First-principles data

With PBE, we obtain for tetragonal RhNiAl2 [P4/mmm] (+1.2% uniaxial strain along [001]) an average DOS within approximately ±0.2 eV of the Fermi level of 0.427 states/eV per atom, an average Fermi velocity of 4.642 10⁵ m/s, a strain energy of 0.603 meV atom⁻¹ and a uniaxial stress σ (positive in tension) of 1.356 GPa.
With PBE, we obtain for hexagonal Na2LiNbO4 [P-6m2] (remark: doubtful) an average DOS within approximately ±0.2 eV of the Fermi level of 0.456 states/eV per atom.
With PBE, we obtain for monoclinic Pb3Hg2Te5 [C2/m] (+1.2% biaxial strain in the (100) plane) an average DOS within approximately ±0.2 eV of the Fermi level of 0.272 states/eV per atom.
Calculations on a sheet of WVTe4 (on the lattice of WMoTe4) with r²SCAN yield an average DOS within approximately ±0.2 eV of the Fermi level of 0.603 states/eV per atom.
With PBEsol, we obtain for a sheet of WVS2Te2 an average DOS within approximately ±0.2 eV of the Fermi level of 0.613 states/eV per atom, a spin polarization near E_F of -16.54 % and a maximum atom-resolved spin moment of 0.173 μB.
Calculations on Co3NiC2 [Pm] (+2.4% biaxial strain in the (001) plane) with LDA yield an average DOS within approximately ±0.2 eV of the Fermi level of 0.626 states/eV per atom.
With PBE, we obtain for trigonal Zr2VSe3Te3 [P3m1] an average DOS within approximately ±0.2 eV of the Fermi level of 0.467 states/eV per atom, a spin polarization near E_F of 44.72 % and a maximum atom-resolved spin moment of 1.776 μB.
Calculations on rutile VO2 with PW91 yield an average DOS within approximately ±0.2 eV of the Fermi level of 0.485 states/eV per atom, a spin polarization near E_F of 90.66 % and a maximum atom-resolved spin moment of 0.910 μB.